DFT results

| Formula | Symmetry | System | Theory | Remark | Result |
|---|---|---|---|---|---|
| ZrSSe | P3m1 | -1.2% uniaxial deformation along [11-20] | GFN1-xTB (tight binding) | doubtful: it relaxed to a cell whose proportions differ from the given one's by over 8%; without LO-TO splitting | maximum zone-center phonon frequency (no LO-TO splitting) 251 cm⁻¹ |
| ordered Sn0.5Ge0.5O2 | P2_1/c | under biaxial strain of +1% in the (001) plane | PBE | - | unit-cell edge length a 5.596 Å; unit cell dimension b 4.740 Å; unit-cell parameter c 5.538 Å; calculated density 6.268 g/cc; average nearest-neighbor distance ⟨dNN⟩ 1.937 Å; minimum distance from Ge to its nearest neighbors 1.897 Å |
| ordered Sn0.5Ge0.5Se0.125Te0.875 | Cm | - | r2SCAN | doubtful | electron effective mass m* 0.22 m_e |
| SnGeS4 | Cmmm | - | PBE | - | formation enthalpy -0.06 eV/atom |